DFT results

## trirutile V₂WO₆
HSE06, on the structure from r2SCAN+U results
high-frequency dielectric constant ε∞: 6.14

## ScAlTiO₅ [No. 38]
r²SCAN results
high-frequency dielectric constant ε∞: 4.17
lowest optical phonon frequency at Γ: 139 cm⁻¹
highest zone-centre vibrational frequency including the LO shift: 907 cm⁻¹
ω_min of the polar optical modes: 148 cm⁻¹
birefringence Δn at zero frequency: 1.04

## Li₂ZnSeS [No. 156]
r²SCAN results
high-frequency dielectric constant ε∞: 5.13
lowest optical phonon frequency at Γ: 101 cm⁻¹
highest zone-centre vibrational frequency including the LO shift: 444 cm⁻¹
mean wavenumber of the polar vibrational modes: 171 cm⁻¹

## MoO₃ [No. 2]
r²SCAN results
high-frequency dielectric constant ε∞: 5.41
lowest optical phonon frequency at Γ: 63 cm⁻¹
highest zone-centre vibrational frequency including the LO shift: 1027 cm⁻¹
mean wavenumber of the polar vibrational modes: 196 cm⁻¹
experimental value: MoO3 (Pnma): electronic permittivity 5.31

## MgFeP₂O₇ [No. 2]
HSE06, on the structure from r2SCAN+U results
high-frequency dielectric constant ε∞: 2.78

## ZnIn₆SiAs₂Se₉ [No. 156]
r²SCAN results
high-frequency dielectric constant ε∞: 6.53

## ZrMo₂O₈ [No. 12]
r²SCAN results
remark: relaxed again to a c axis 8% shorter than its try's
high-frequency dielectric constant ε∞: 4.22

## HfO₂ [No. 12]
PBE0 results
high-frequency dielectric constant ε∞: 3.91
lowest optical phonon frequency at Γ: 69 cm⁻¹
highest zone-centre vibrational frequency including the LO shift: 797 cm⁻¹
experimental value: HfO2 (phase not stated): electronic permittivity 4 (from refractive index squared)

## Ga₃AsP₃H₃ [No. 36]
HSEsol results
high-frequency dielectric constant ε∞: 7.63
lowest optical phonon frequency at Γ: 72 cm⁻¹
highest zone-centre vibrational frequency including the LO shift: 2407 cm⁻¹

## Mg₄BeSi₁₀O₂₅ [No. 67]
LDA results
high-frequency dielectric constant ε∞: 2.34
lowest optical phonon frequency at Γ: -32 cm⁻¹
highest zone-centre vibrational frequency including the LO shift: 1252 cm⁻¹

## Cu₃Nb₂O₈ [No. 2]
HSE06, on the structure from r2SCAN+U results
high-frequency dielectric constant ε∞: 4.76

## PaO₂Br [No. 63]
r²SCAN results
high-frequency dielectric constant ε∞: 4.33
lowest optical phonon frequency at Γ: 37 cm⁻¹
highest zone-centre vibrational frequency including the LO shift: 774 cm⁻¹
mean wavenumber of the polar vibrational modes: 166 cm⁻¹